DFT results

| Crystal | Symmetry | Case | Functional | Result | experiment |
|---|---|---|---|---|---|
| TaIrGe | F-43m | - | mTASK | mean electron effective mass 0.28 electron masses | - |
| Li$_4$K$_2$PSb | Pmm2, No. 25 | - | HISS+SOC | volume 25 Å³ per atom | - |
| Ni$_7$Ru | Fm$\bar{3}$m, No. 225 | - | SevenNet-0 (machine-learned potential) | shear modulus (Hill average) 76.71 GPa; Young's modulus (Hill average) 208.5 GPa; elastic constant C11 303.6 GPa; elastic constant C12 218.2 GPa; elastic constant C44 113.5 GPa; Poisson's ratio (Hill average) 0.359 | - |
| Bi$_2$Pb$_3$Se$_6$ | R$\bar{3}$m, No. 166 | - | r²SCAN+rVV10 | density 7.892 g/cm³; mean distance to the nearest neighbour 2.979 Å; lattice constant a 4.243 Å; lattice constant c 61.28 Å; mean distance from the Pb site to its 6 nearest neighbours 3.050 Å | - |
| rock salt barium telluride | Fm$\bar{3}$m, No. 225 | +1.5% (001) biaxial strain | RS-DDH | theoretical smallest direct gap 3.004 eV | - |
| TiAl (titanium aluminide) | Pnma, No. 62 | - | PET-OMAD-S (machine-learned potential) | shear modulus (Hill average) 67.94 GPa; Young's modulus (Hill average) 168.6 GPa; energy relative to the P4/mmm structure 40.60 meV/atom; Poisson's ratio (Hill average) 0.241; longitudinal speed of sound in a polycrystal 7.128 km/s; transverse speed of sound in a polycrystal 4.165 km/s | TiAl (P4/mmm): Young's modulus 176 GPa; TiAl (γ, P4/mmm): shear modulus 70.1 GPa, Poisson's ratio 0.238 |
| Y3Co2Ga | P4/mmm | -1.5% biaxial strain in the (001) plane | LDA (VWN) | density of states within about 0.2 eV of the Fermi level 0.656 states/eV per atom; spin polarisation near the Fermi level 5.70 %; largest spin moment on one atom 0.579 μB | - |
| AgCu$_3$Nb$_6$ | Amm2, No. 38 | - | AM05 | density of states within about 0.4 eV of the Fermi level 0.616 states/eV per atom | - |